Calculated properties

* amorphous In-Ga-Zn-O (In:Ga:Zn = 3:1:2), O atom (bonded to 2 In and 1 Ga; 2.60 Å from the defect) at an O vacancy holding one H (charge -1; as H on metal; the missing O was bonded to 3 In and 1 Zn; nearest metals In at 1.7 Å, In at 2.1 Å, In at 2.5 Å, In at 2.7 Å and Zn at 3.7 Å): HSE06 on r²SCAN geometries (remark: such values missed their lab check; a learned potential made the glass; it may ionize in a larger cell; metals trap two of the electrons, and in HSE06 such forms are almost never as stable as charge +1) ¹⁷O NMR quadrupolar coupling parameter C_Q 5.29 MHz
* amorphous In-Ga-Zn-O (In:Ga:Zn = 2:1:2), O atom (bonded to 2 In, 1 Ga and 1 Zn at 1.86 to 2.35 Å), defect-free quenched configuration #4: LAK on r²SCAN geometries (remark: such values missed their lab check; a learned potential made the glass) ¹⁷O NMR quadrupolar coupling parameter C_Q -1.61 MHz
* amorphous In-Ga-Zn oxide (In:Ga:Zn = 5:1:3), O atom (bonded to 1 In, 1 Ga and 1 Zn; 3.23 Å from the defect) at interstitial H (charge +1; as a hydroxyl; nearest metals Ga at 2.4 Å, Zn at 2.5 Å, Zn at 2.6 Å, Zn at 3.1 Å and Ga at 3.2 Å): r2SCAN (remark: such values missed their lab check; a learned potential made the glass; includes a lasting rearrangement of the glass) ¹⁷O NMR quadrupolar coupling parameter C_Q 5.51 MHz, EFG tensor asymmetry 0.10
* amorphous Ga-Zn oxide (Ga:Zn = 1:1), O atom (bonded to 2 Ga and 1 Zn at 1.85 to 1.98 Å), defect-free, quenched sample 1: HSE06 on r²SCAN geometries (remark: such values missed their lab check; a learned potential made the glass) ¹⁷O NMR quadrupolar coupling parameter C_Q -5.37 MHz
* In-Zn-O in the amorphous phase (In:Zn at. ratio 1:3), O atom (bonded to 4 Zn; 3.75 Å from the defect) at an O vacancy holding two H (charge +2; as one H on metal and a hydroxyl; the missing O was bonded to 1 In and 3 Zn; nearest metals Zn at 1.9 Å, Zn at 1.9 Å, In at 2.4 Å, Zn at 2.5 Å and Zn at 3.0 Å): HSE06 on r²SCAN geometries (remark: such values missed their lab check; a learned potential made the glass) ¹⁷O NMR quadrupolar coupling parameter C_Q 0.94 MHz
* InGaZnO4 (amorphous), O atom (bonded to 1 In, 1 Ga and 1 Zn at 1.85 to 2.12 Å), defect-free quenched configuration #7: HSE06 on r²SCAN geometries (remark: such values missed their lab check; a learned potential made the glass) ¹⁷O NMR quadrupolar coupling parameter C_Q 5.41 MHz
* Ga2O3 (amorphous), O atom (bonded to 3 Ga; 3.00 Å from the defect) at an O vacancy (charge +2; the missing O was bonded to 3 Ga; nearest metals Ga at 2.4 Å, Ga at 2.4 Å, Ga at 3.0 Å, Ga at 3.2 Å and Ga at 3.5 Å): r2SCAN (remark: such values missed their lab check; a learned potential made the glass; includes a lasting rearrangement of the glass) ¹⁷O NMR quadrupolar coupling parameter C_Q 4.74 MHz, EFG tensor asymmetry 0.39
* amorphous In-Ga-Zn oxide (In:Ga:Zn = 4:2:3), O atom (bonded to 2 In, 1 Ga and 1 Zn; 3.36 Å from the defect) at interstitial H (charge +1; as a hydroxyl; nearest metals Zn at 2.5 Å, Zn at 2.7 Å, Zn at 2.8 Å, In at 2.9 Å and Ga at 3.6 Å): LAK on r²SCAN geometries (remark: such values missed their lab check; a learned potential made the glass) ¹⁷O NMR quadrupolar coupling parameter C_Q 1.37 MHz